Compound	Symmetry	System	Theory	Remark	Result
ZrTiS2Se2	P-3m1	-	DFT (LDA)	-	elastic stiffness constant C<sub>33</sub> 70.22 GPa; elastic stiffness constant C<sub>44</sub> 23.08 GPa
epsilon-FeSi-type NiSi(001) surface	-	11.2 Å film	r²SCAN+rVV10	doubtful: it includes the strain energy of another functional's geometry	surface energy γ 1.16 J/m^2
TaWMo	Fmm2	-	DFT-PBEsol	-	V/N 16.1 Å^3/atom
rutile VO<sub>2</sub>	-	-	DFT-PBEsol	-	density of electronic states g(E) within roughly 0.4 eV on either side of the Fermi level 0.536 states/eV per atom; DOS spin polarization near E<sub>F</sub> 70.94 %; maximum local spin moment 0.796 μB
Ga3P2As	I-4m2	neutral Ga vacancy (next to 2 As and 2 P), 30-atom cell	DFT-PBEsol	-	average outward displacement of the defect's nearest neighbors -0.300 Å; max. displacement of host atoms 0.446 Å
WMoSeTe<sub>3</sub>	P3m1	As on the Te site (As<sub>Te</sub>) (site 2 of 3), 1 in 12	rev-vdW-DF2	-	a 3.473 Å; c-axis lattice parameter 13.51 Å; mean distance between the dopant and its 3 nearest neighbours 2.580 Å; volume change per atom -2.343 %
Cu<sub>2</sub>SO<sub>4</sub>	Fddd	neutral O vacancy (V<sub>O</sub>), 28-atom cell	r²SCAN+D3(BJ)	-	calculated maximum gap around the Fermi energy 1.410 eV; calculated HOMO-LUMO gap 1.410 eV
WMoO<sub>6</sub>	P4cc	Ta on the W site (Ta<sub>W</sub>), 1 in 4	DFT-HSE06	-	calculated maximum gap around the Fermi energy 0.658 eV; calculated HOMO-LUMO gap 0.000 eV
CuAu-I AlGaAs<sub>2</sub>	-	neutral As antisite on the Ga site (As<sub>Ga</sub>), 32-atom cell	DFT-PBE	-	average outward displacement of the defect's nearest neighbors 0.129 Å; max. displacement of host atoms 0.129 Å
WSeS	P3m1	Mo on the W site (Mo<sub>W</sub>) (next to 6 S), 1 in 12	PET-OMat-S+D3(BJ) (machine-learned potential)	-	substitution energy E<sub>sub</sub> -0.19 eV
Al2Cu	P2/m	-	DFT (LDA)	-	density of electronic states g(E) within roughly 0.2 eV on either side of the Fermi level 0.280 states/eV per atom
SnSi<sub>2</sub>	Imm2	-	HSE06@PBE	-	calculated direct band gap 1.214 eV